tetragonal Fe2Ni9Zn in P4/mmm, No. 123 was studied in r²SCAN, where its 450 nm reflectance equals 65 %, its 550 nm reflectance equals 69 %, its 633 nm reflectance equals 70 % and its 650 nm reflectance equals 70 %.